First-principles data

Compound  Case  Functional  Remark  Arsenic-75 hyperfine tensor eigenvalue with the smallest absolute value [MHz]  Arsenic-75 hyperfine tensor eigenvalue with the middle absolute value [MHz]  Largest-magnitude principal value of the ⁷⁵As hyperfine tensor [MHz]
gallium monoarsenide  N$_\text{As}$–V$_\text{As}$ complex, charge 0, spin 1/2, about C1 symmetry, nucleus: As with 4 Ga at 2.44 to 2.56 Å, 2.56 Å from the atom with the most spin  DFT-HSE06  this charge is never the stable one; the isotropic part lacks core polarization; in a test radical the isotropic part was over 25% off the all-electron value  151  155  222
4H-carborundum  As$_\text{Si}$–N$_\text{i}$ complex, 4H polytype, charge +1, spin 1/2, on the quasi-cubic site of Si, about C1 symmetry, nucleus: As with 4 C at 1.84 to 1.92 Å, part of the defect, 1.84 Å from the atom with the most spin  DFT-HSE06  the isotropic part lacks core polarization; in a test radical the isotropic part was over 25% off the all-electron value  -71.6  -74.4  -90.3